pristine W(110), surface W atom (bonded to 10 W, and to 3 C of the adsorbate; level with the adsorbate-free surface's top heavy atom) beside intact adsorbed PhSH, coverage 0.88 per nm²; PBEsol ΔSCF on r²SCAN+rVV10 geometries (remark: its lab check passed, but had no case like this; at best metastable, as a reacted form is lower); core-level W 4f7/2 binding energy (from the Fermi level, calibrated to one measured line): 31.20 eV; core-level W 4f7/2 binding-energy shift (relative to the substrate's own line): -0.19 eV